Computed values

Calculations on a sheet of Ta2WS6 [Cm] (1 layer) with optB88-vdW yield a density of states within about 0.2 eV of the Fermi level of 0.548 states/eV per atom.
With DFT (LDA), we obtain for B1 PbSe(001) surface (d_slab = 6.2 Å) an ionization energy of 4.52 eV.
With HSEsol, we obtain for MgHfTiO5(100) surface [No. 12] (d_slab = 10.0 Å) a theoretical smallest direct gap of 4.176 eV.
Calculations on TiTaRu4Al2 [R-3m] with DFT (PBEsol) yield an elastic constant C33 of 394.7 GPa, an elastic constant C44 of 112.0 GPa, a Poisson's ratio (Hill average) of 0.299, a longitudinal speed of sound in a polycrystal of 6.216 km/s, a transverse speed of sound in a polycrystal of 3.331 km/s and an elastic Debye temperature of 459.2 K.
Calculations on a neutral vacant Zr site in ZrTaC2 [No. 166] (28-atom supercell) with DFT (PBEsol) yield a density of states within about 0.4 eV of the Fermi level of 0.229 states/eV per atom.
With DFT (PBE), we obtain for a neutral N interstitial defect in LaAuGe [No. 186] (24-atom supercell) a density of states within about 0.4 eV of the Fermi level of 0.250 states/eV per atom.
Calculations on Cu3TaSe2S2 [No. 35] with DFT (PBEsol) yield a theoretical band gap of 1.64 eV.
With DFT (PBEsol), we obtain for N at the Se position in CrNiSe2 [No. 164] (1 in every 18 substituted) a substitution energy of 0.91 eV.